Calculated properties

BaCuAs (space group No. 109), (1 0 0) facet, 8.8 Å thick by rev-vdW-DF2 (remark: doubtful: it includes the strain energy of another functional's geometry) → surface energy 0.94 J/m2
CdZn3S2Te2 (space group No. 156), (11-20) facet, 10.3 Å thick by PET-MAD-S 1.6 (machine-learned potential) → surface energy 0.29 J/m2